First-principles data

Crystal & Space group & Functional & B$_0$ [GPa] \\
\hline
NbV$_5$Rh$_2$ & P$\bar{4}$m2 & r2SCAN & 227 \\
CoU$_2$S$_5$ & C2/c & r2SCAN & 76 \\
ScZrIr$_6$ & P4/mmm & r2SCAN & 276 \\
Y$_2$Cu$_6$Ga & P$\bar{3}$m1 & r2SCAN & 106 \\
Y$_6$GeTe$_2$S$_3$ & C2/m & r2SCAN & 76 \\
Rb$_2$AgPS$_4$ & P$\bar{1}$ & r²SCAN+rVV10 & 22 \\
Rb$_2$U$_2$O$_7$ (rubidium diuranate) & P2$_1$/c & r2SCAN & 64 \\
Zn$_3$Cr$_4$(PO$_4$)$_6$ & P$\bar{1}$ & r²SCAN+U & 145 \\
ordered TiCoNiGa$_{0.5}$Al$_{0.5}$ & P$\bar{4}$m2 & r2SCAN & 177 \\
Pd4PtCu4 & I4/mmm & r2SCAN & 182 \\
ordered Pt$_2$Ge$_{0.5}$Si$_{0.5}$ & P4/mmm & r2SCAN & 210 \\
Sc5CS5 & C2/m & r2SCAN & 98 \\